With r²SCAN+rVV10, we obtain for the Mo/o-Hf₀.₅Zr₀.₅O₂/Mo stack in short circuit ((001)-oriented Pca2_1 film, (110)-oriented metal) (8 cation planes thick, ordered alloy, bcc Mo strained to fit the film, abrupt single-domain model, polarization counted from cubic fluorite, with 1 O added for each outermost cation at its top interface, polarized toward the top interface, at the interface that the polarization points away from) (remark: not checked against measurements) an areal density of Hf(film)–Mo(electrode) contacts of 12.6 per nm², a smallest interatomic separation between film-side Hf and electrode-side Mo of 2.94 angstrom and an average Hf–Mo contact length (Hf in the film, Mo in the electrode) of 3.41 angstrom.